Computed values

[r2SCAN+rVV10] GeSc4Te4 [C2/m]: elongation of the equilibrium shape = 1.15, flatness of the equilibrium shape = 1.43, share of the equilibrium shape on its main form of face = 37 %, mean surface energy of the equilibrium shape = 0.55 J/m², formation energy of a 5 nm particle = -1.209 eV per atom, sphericity of the equilibrium shape = 0.83
[r2SCAN+rVV10] Cr2Te4Zr [P-3m1]: elongation of the equilibrium shape = 1, flatness of the equilibrium shape = 3.39, share of the equilibrium shape on its main form of face = 61 %, mean surface energy of the equilibrium shape = 0.38 J/m², formation energy of a 5 nm particle = -0.498 eV per atom, sphericity of the equilibrium shape = 0.72
[DFT (r2SCAN)] NaO2 (sodium superoxide) [Pnnm]: elongation of the equilibrium shape = 1.39, flatness of the equilibrium shape = 1.32, share of the equilibrium shape on its main form of face = 76 %, mean surface energy of the equilibrium shape = 0.25 J/m², formation energy of a 5 nm particle = -0.825 eV per atom
[DFT (r2SCAN)] Co2HgAs2 [I4/mmm], face: (0 0 1): elongation of the equilibrium shape = 1
[DFT (r2SCAN)] SrNbO3 [Pnma]: elongation of the equilibrium shape = 1, flatness of the equilibrium shape = 1.04, share of the equilibrium shape on its main form of face = 16 %, mean surface energy of the equilibrium shape = 1.42 J/m², formation energy of a 5 nm particle = -2.951 eV per atom, sphericity of the equilibrium shape = 0.96
[DFT (r2SCAN)] V3Ni10Cu5Pb2 [Pmm2]: elongation of the equilibrium shape = 1, flatness of the equilibrium shape = 7.15, share of the equilibrium shape on its main form of face = 79 %, mean surface energy of the equilibrium shape = 0.60 J/m², formation energy of a 5 nm particle = 0.037 eV per atom, sphericity of the equilibrium shape = 0.53
[DFT (r2SCAN)] Hg4Zr11N10 [R-3m]: elongation of the equilibrium shape = 1, flatness of the equilibrium shape = 3.13, share of the equilibrium shape on its main form of face = 62 %, mean surface energy of the equilibrium shape = 0.98 J/m², formation energy of a 5 nm particle = -1.416 eV per atom
[DFT (r2SCAN)] Bi2HgIr7Rh2Sn8 [R-3m]: elongation of the equilibrium shape = 1, flatness of the equilibrium shape = 2.9, share of the equilibrium shape on its main form of face = 60 %, mean surface energy of the equilibrium shape = 0.66 J/m², formation energy of a 5 nm particle = -0.084 eV per atom, sphericity of the equilibrium shape = 0.73
[r2SCAN+rVV10] MgP4Si2Zn [I-4]: elongation of the equilibrium shape = 1.02, flatness of the equilibrium shape = 1, share of the equilibrium shape on its main form of face = 51 %, mean surface energy of the equilibrium shape = 1.10 J/m², formation energy of a 5 nm particle = -0.265 eV per atom, sphericity of the equilibrium shape = 0.94
[DFT (r2SCAN)] C2HfTa [Fd-3m]: elongation of the equilibrium shape = 1, flatness of the equilibrium shape = 1, mean surface energy of the equilibrium shape = 1.79 J/m², formation energy of a 5 nm particle = -0.735 eV per atom
[DFT (r2SCAN)] Zr6CO2 [P-31m]: elongation of the equilibrium shape = 1.01, flatness of the equilibrium shape = 1, share of the equilibrium shape on its main form of face = 29 %, mean surface energy of the equilibrium shape = 1.70 J/m², formation energy of a 5 nm particle = -1.299 eV per atom, sphericity of the equilibrium shape = 0.95
[DFT (r2SCAN)] Al6F27RbSi2 [R32] (remark: with most of the surface rearranged): elongation of the equilibrium shape = 1, flatness of the equilibrium shape = 1.58, share of the equilibrium shape on its main form of face = 47 %, mean surface energy of the equilibrium shape = 0.58 J/m², formation energy of a 5 nm particle = -3.627 eV per atom, sphericity of the equilibrium shape = 0.83
[r2SCAN+rVV10] As12Ba5K2Mg4Mn8 [I4/mmm]: elongation of the equilibrium shape = 1, flatness of the equilibrium shape = 4.45, share of the equilibrium shape on its main form of face = 68 %, mean surface energy of the equilibrium shape = 0.45 J/m², formation energy of a 5 nm particle = -0.847 eV per atom, sphericity of the equilibrium shape = 0.65
[DFT (r2SCAN)] LiMgHf2B5 [R3m]: elongation of the equilibrium shape = 1, flatness of the equilibrium shape = 6.54, share of the equilibrium shape on its main form of face = 75 %, mean surface energy of the equilibrium shape = 0.89 J/m², formation energy of a 5 nm particle = -0.605 eV per atom, sphericity of the equilibrium shape = 0.55
[DFT (r2SCAN)] La2O [P4/mmm]: elongation of the equilibrium shape = 1.11, flatness of the equilibrium shape = 1, share of the equilibrium shape on its main form of face = 32 %, mean surface energy of the equilibrium shape = 0.78 J/m², formation energy of a 5 nm particle = -1.863 eV per atom, sphericity of the equilibrium shape = 0.94
[DFT (r2SCAN)] AgB2O6Sr2 [C2/m]: elongation of the equilibrium shape = 1.19, flatness of the equilibrium shape = 1.43, share of the equilibrium shape on its main form of face = 20 %, mean surface energy of the equilibrium shape = 0.76 J/m², formation energy of a 5 nm particle = -2.418 eV per atom, sphericity of the equilibrium shape = 0.90
[DFT (r2SCAN)] RbHf4N5 [P-6m2]: elongation of the equilibrium shape = 1, share of the equilibrium shape on its main form of face = 72 %, sphericity of the equilibrium shape = 0.62
[DFT (r2SCAN)] Hf3N2O3 [Cmcm]: elongation of the equilibrium shape = 1.11, flatness of the equilibrium shape = 1.03, share of the equilibrium shape on its main form of face = 42 %, mean surface energy of the equilibrium shape = 1.26 J/m², formation energy of a 5 nm particle = -2.812 eV per atom, sphericity of the equilibrium shape = 0.88
[DFT (r2SCAN)] Co12Ni17 [I-43m]: elongation of the equilibrium shape = 1, flatness of the equilibrium shape = 1, mean surface energy of the equilibrium shape = 2.32 J/m², formation energy of a 5 nm particle = 0.255 eV per atom, sphericity of the equilibrium shape = 0.97, share of the equilibrium shape on {100} = 13 %
[DFT (r2SCAN)] O11S2V2 [P2_1/c] (remark: with most of the surface rearranged): elongation of the equilibrium shape = 1.14, flatness of the equilibrium shape = 1.07, share of the equilibrium shape on its main form of face = 27 %, mean surface energy of the equilibrium shape = 0.33 J/m², formation energy of a 5 nm particle = -1.823 eV per atom, sphericity of the equilibrium shape = 0.92
[r2SCAN+rVV10] O15Sc16 [R-3m]: elongation of the equilibrium shape = 1, flatness of the equilibrium shape = 1, mean surface energy of the equilibrium shape = 1.44 J/m², formation energy of a 5 nm particle = -2.968 eV per atom, sphericity of the equilibrium shape = 0.95
[r2SCAN+rVV10] PbSn7Te8 [Pmmm]: elongation of the equilibrium shape = 1.09, flatness of the equilibrium shape = 1.03, mean surface energy of the equilibrium shape = 0.34 J/m², formation energy of a 5 nm particle = -0.214 eV per atom, sphericity of the equilibrium shape = 0.89
[r2SCAN+rVV10] La3O2Sn [I4/mmm]: elongation of the equilibrium shape = 1, flatness of the equilibrium shape = 1, share of the equilibrium shape on its main form of face = 44 %, mean surface energy of the equilibrium shape = 1.01 J/m², formation energy of a 5 nm particle = -2.265 eV per atom, sphericity of the equilibrium shape = 0.97
[DFT (r2SCAN)] GeN24Sc27 [P4/mmm]: elongation of the equilibrium shape = 1, flatness of the equilibrium shape = 1.15, share of the equilibrium shape on its main form of face = 61 %, mean surface energy of the equilibrium shape = 1.26 J/m², formation energy of a 5 nm particle = -1.906 eV per atom, sphericity of the equilibrium shape = 0.81
[r2SCAN+rVV10] Sn5Se6 [C2/m]: elongation of the equilibrium shape = 1.01, flatness of the equilibrium shape = 1.05, share of the equilibrium shape on its main form of face = 26 %, mean surface energy of the equilibrium shape = 0.33 J/m², formation energy of a 5 nm particle = -0.352 eV per atom, sphericity of the equilibrium shape = 0.95
[DFT (r2SCAN)] MnReO5 [C2/c]: elongation of the equilibrium shape = 2.43, flatness of the equilibrium shape = 1.39, share of the equilibrium shape on its main form of face = 69 %, mean surface energy of the equilibrium shape = 0.24 J/m², formation energy of a 5 nm particle = -1.721 eV per atom, sphericity of the equilibrium shape = 0.75
[DFT (r2SCAN)] Ta8SbSe [P42/mmc] (remark: with most of the surface rearranged): elongation of the equilibrium shape = 1, flatness of the equilibrium shape = 1.04, share of the equilibrium shape on its main form of face = 28 %, mean surface energy of the equilibrium shape = 2.02 J/m², formation energy of a 5 nm particle = 0.204 eV per atom, sphericity of the equilibrium shape = 0.97
[DFT (r2SCAN)] WC-type SeZr: elongation of the equilibrium shape = 1, flatness of the equilibrium shape = 1, share of the equilibrium shape on its main form of face = 49 %, mean surface energy of the equilibrium shape = 1.46 J/m², formation energy of a 5 nm particle = -1.324 eV per atom, sphericity of the equilibrium shape = 0.96
[DFT (r2SCAN)] Ba2LaPd4Y [Pm]: elongation of the equilibrium shape = 1.07, flatness of the equilibrium shape = 1.31, share of the equilibrium shape on its main form of face = 25 %, mean surface energy of the equilibrium shape = 0.69 J/m², formation energy of a 5 nm particle = -0.556 eV per atom, sphericity of the equilibrium shape = 0.92
[DFT (r2SCAN)] FLiN3Sr2Ta [Pbca]: elongation of the equilibrium shape = 1.03, flatness of the equilibrium shape = 1.67, share of the equilibrium shape on its main form of face = 45 %, mean surface energy of the equilibrium shape = 0.99 J/m², formation energy of a 5 nm particle = -1.704 eV per atom, sphericity of the equilibrium shape = 0.84
[DFT (r2SCAN)] alpha-aluminium fluoride [R-3c]: elongation of the equilibrium shape = 1.02, flatness of the equilibrium shape = 1, share of the equilibrium shape on its main form of face = 28 %, mean surface energy of the equilibrium shape = 1.11 J/m², formation energy of a 5 nm particle = -3.777 eV per atom, sphericity of the equilibrium shape = 0.96
[r2SCAN+rVV10] Sr2Ir3O8 [C2/m]: elongation of the equilibrium shape = 1.17, flatness of the equilibrium shape = 1.17, share of the equilibrium shape on its main form of face = 29 %, mean surface energy of the equilibrium shape = 1.18 J/m², formation energy of a 5 nm particle = -1.504 eV per atom, sphericity of the equilibrium shape = 0.92